Simulation summary

1. RuAl in Pm-3m, random substitution of aluminum by titanium, 6.1 defects per 100 lattice sites, i.e. 12% of the Al sublattice: GGA-PBEsol root-mean-square displacement of the atoms from their lattice sites 0.02 Å, largest principal strain against the perfect crystal at equal volume (in any cell, uncertain by up to 2 points) 0.2 %
2. Co in P6_3/mmc, random distribution of interstitial boron, c = 3.1/100 per lattice site, FM starting guess: GGA-PBEsol root-mean-square displacement of the atoms from their lattice sites 0.07 Å, largest principal strain against the perfect crystal at equal volume (in any cell, uncertain by up to 2 points) 0.3 %, mean number of Co neighbors of an interstitial 6